Simulation summary

tetragonal O4 Sn1 V1 (No. 109), (1 0 0) face, 9.8 Å slab / r²SCAN+D3(BJ)-ATM / calculated VBM–CBM gap 0.00 eV